First-principles data

Calculations on Ga at the C position (GaC) in 3C-SiC (1 × 10^20 defects per cm^3, each with charge +2 and 3 unpaired electrons, no phonon scattering by free carriers) with r2SCAN + T-matrix and Boltzmann transport (remark: this method missed its lab check on dopants that give free carriers; leaves out scattering by the defect's spin or reorientation) yield a mean phonon-defect scattering rate from the mass change alone (2 THz) of 0.32 ns⁻¹, a mean phonon-defect scattering rate from the mass change alone (3 THz) of 2.1 ns⁻¹, a mean phonon-defect scattering rate from the mass change alone (4 THz) of 9.7 ns⁻¹, a mean phonon-defect scattering rate from the mass change alone (6 THz) of 160 ns⁻¹, a mean phonon-defect scattering rate from the mass change alone (8 THz) of 120 ns⁻¹ and a mean phonon-defect scattering rate from the mass change alone (12 THz) of 57 ns⁻¹.